Computed values

We ran r2SCAN + Landauer transport on Cl at the (10-12)[1-210] symmetric tilt grain boundary in hcp Ru (substituting for Ru, 1.46 solute atoms per nm²) (remark: this method missed its lab check on pure metals' clean boundaries; may not be converged) and found that its solute-induced increase in specific grain boundary resistance is 0.051 fΩ m², its resistance–area product (RA) is 0.595 fΩ m², its 1 − T̄ (T̄ = mean electron transmission probability) is 50.9 % and its Landauer–Büttiker conductance per unit area is 0.8553 ×10¹⁵ S/m². When interstitial fluorine at the Σ3 (111)[1-10] symmetric tilt grain boundary in RuAl with the CsCl structure (1.62 solute atoms per nm²) is calculated with PBEsol + Landauer transport (remark: the same calculation in r2SCAN missed its lab check on pure metals' clean boundaries; may not be converged), the solute-induced increase in specific grain boundary resistance is -0.21 fΩ m², the resistance–area product (RA) is 1.29 fΩ m², the 1 − T̄ (T̄ = mean electron transmission probability) is 64.0 % and the Landauer–Büttiker conductance per unit area is 0.4979 ×10¹⁵ S/m². When H in fcc Cu (at the Σ7 (321)[-111] STGB) (interstitial, 1.05 solute atoms per nm²) is calculated with LAK + Landauer transport (remark: the same calculation in r2SCAN missed its lab check on pure metals' clean boundaries; may not be converged), the solute-induced increase in specific grain boundary resistance is 0.028 fΩ m², the resistance–area product (RA) is 0.190 fΩ m², the 1 − T̄ (T̄ = mean electron transmission probability) is 17.9 % and the Landauer–Büttiker conductance per unit area is 0.9382 ×10¹⁵ S/m². We ran r2SCAN + Landauer transport on interstitial O at a Σ17 61.9° (1 -5 5)/(-7 -1 1) asymmetric GB in bcc Mo (site ranked 3 of 60 from the most stable by a learned potential, 0.71 solute atoms per nm²) (remark: this method missed its lab check on pure metals' clean boundaries; the solute changed the boundary's structure) and found that its solute-induced increase in specific grain boundary resistance is 0.024 fΩ m², its resistance–area product (RA) is 0.976 fΩ m², its R̄ (incident from (1 -5 5) grain) is 52.7 %, its R̄ (incident from (-7 -1 1) grain) is 55.3 % and its Landauer–Büttiker conductance per unit area is 0.5532 ×10¹⁵ S/m². We ran LAK + Landauer transport on S substituting for Al at the (101)[010] symmetric tilt grain boundary in θ-CuAl2 (1.08 solute atoms per nm²) (remark: the same calculation in r2SCAN missed its lab check on pure metals' clean boundaries; a lower structure of the clean boundary exists; may not be converged) and found that its solute-induced increase in specific grain boundary resistance is 0.105 fΩ m², its resistance–area product (RA) is 0.782 fΩ m², its 1 − T̄ (T̄ = mean electron transmission probability) is 42.8 % and its Landauer–Büttiker conductance per unit area is 0.5475 ×10¹⁵ S/m². We ran PBEsol + SOC + Landauer transport on S at the Σ11 (113)[1-10] STGB of Ir (fcc) (substituting for Ir, 8.16 solute atoms per nm²) (remark: the same calculation in r2SCAN missed its lab check on pure metals' clean boundaries; may not be converged) and found that its solute-induced increase in specific grain boundary resistance is 0.463 fΩ m², its resistance–area product (RA) is 0.791 fΩ m², its 1 − T̄ (T̄ = mean electron transmission probability) is 60.6 % and its Landauer–Büttiker conductance per unit area is 0.7654 ×10¹⁵ S/m². We ran PBEsol + Landauer transport on Mn substituting for Ni at the Σ3 (112)[1-10] symmetric tilt grain boundary in CsCl-type NiAl (2.49 solute atoms per nm²) (remark: the same calculation in r2SCAN missed its lab check on pure metals' clean boundaries; what a magnetic solute adds depends strongly on the functional; may not be converged) and found that its solute-induced increase in specific grain boundary resistance is 0.219 fΩ m², its resistance–area product (RA) is 0.500 fΩ m², its 1 − T̄ (T̄ = mean electron transmission probability) is 34.4 % and its Landauer–Büttiker conductance per unit area is 0.6891 ×10¹⁵ S/m². We ran r2SCAN + Landauer transport on Al at the Σ11 (113)[1-10] STGB of Rh (fcc) (substituting for Rh, 8.35 solute atoms per nm²) (remark: this method missed its lab check on pure metals' clean boundaries; may not be converged) and found that its solute-induced increase in specific grain boundary resistance is 0.426 fΩ m², its resistance–area product (RA) is 0.620 fΩ m², its 1 − T̄ (T̄ = mean electron transmission probability) is 59.3 % and its Landauer–Büttiker conductance per unit area is 0.9573 ×10¹⁵ S/m².